Simulation summary

K3OsH7 (Fmm2) / DFT (r2SCAN) / electron mass (along b): 0.51 m_e / electron mass (along c): 0.96 m_e / electron mass (along a): 1.1 m_e